Computed values

Formula, Symmetry, Case, Method, Remark, Result
Ba2Se3, P-1, "(010) surface, 4.9 Å film", r2SCAN+SOC, -, EA 1.90 eV
Ga2BaO4, Ama2, "zinc at the gallium position, 1 in 12", DFT-HSE06, -, computed width of the largest electronic gap close to EF 3.654 eV; computed occupied-unoccupied gap 0.935 eV; total spin magnetic moment of the cell 1 μ_B; largest local spin magnetic moment μ_spin 0.443 μ_B
TaAu3S4, P-43m, -, DFT-r2SCAN, -, hole conductivity effective mass (directional harmonic mean) 0.515 m_e; Hill-averaged shear modulus GH 18.53 GPa; E_VRH 47.66 GPa; single-crystal elastic constant C11 76.48 GPa; single-crystal elastic constant C12 17.48 GPa; single-crystal elastic constant C44 13.45 GPa
Al4CoIr2La, R-3m, "neutral aluminum vacancy defect (4-fold site), 32-atom cell", r2SCAN+SOC, -, "near-Fermi-level density of states (DOS, window half-width ≈ 0.4 eV) 0.483 states/eV per atom"
Al3In2As3Sb2, Imm2, -, DFT-r2SCAN, -, computed width of the largest electronic gap close to EF 0.789 eV; computed occupied-unoccupied gap 0.789 eV
Tl4SrBaO4, P2/m, -, DFT (LDA), doubtful, hole conductivity effective mass (directional harmonic mean) 0.596 m_e
ScYN2, R-3m, "(10-10) face, 6.7 Å film", DFT-PBEsol, -, computed energy band gap 0.00 eV
Mo2Si3C5, Cm, "neutral silicon vacancy defect (site 1 of 2), 30-atom cell", HISS, -, "near-Fermi-level density of states (DOS, window half-width ≈ 0.4 eV) 0.194 states/eV per atom"
Bi2SnIn9, P4/mmm, "neutral indium antisite on the bismuth site, 24-atom cell", DFT-r2SCAN, "doubtful: the cells may differ in a second way, such as a distortion that only some of them made, so their differences needn't come from the stated change", "near-Fermi-level density of states (DOS, window half-width ≈ 0.4 eV) 0.445 states/eV per atom"
Al12Mn, Im-3, "chromium at the aluminum position, 1 in 24", mTASK, -, spin polarization around the Fermi energy -23.87 %; largest local spin magnetic moment μ_spin 3.771 μ_B
AlY4SiNO8, P21/c, "sulfur at the nitrogen position, 1 in 4", DFT-PBEsol, -, total spin magnetic moment of the cell 1 μ_B; largest local spin magnetic moment μ_spin 0.053 μ_B
Ga4In2Te5Se, -, "arsenic at the tellurium position (site 3 of 5) in a sheet, 1 in 15", HSE12, doubtful, total spin magnetic moment of the cell 1 μ_B